## wz-AlN:Ca,Si with 8.33% Ca and 8.33% Si as percentages of all cation sites, stress-free, Al40Ca4Si4N48 SQS supercell, one configuration
HSE results
remark: the same calculation in r2SCAN+rVV10 missed its lab check
piezoelectric coupling coefficient k_t^2: 7.3 %

## clean CoSi2(111) with the surface stacking sequence Si/Co/Si, surface Si atom (bonded to 3 Co and 2 Si, and to O of the adsorbate; level with the adsorbate-free surface's top heavy atom; one of 2 alike) beside intact adsorbed Si(OEt)4, coverage 0.91 × 10¹⁴ cm⁻²
r2SCAN+rVV10 results
shortest Si-Co bond distance: 2.25 Å
max. Si-Co bond distance: 2.27 Å
minimum Si–Si bond length: 2.56 Å
maximum Si–Si bond length: 2.57 Å
Si–O bond length to the adsorbate: 1.80 Å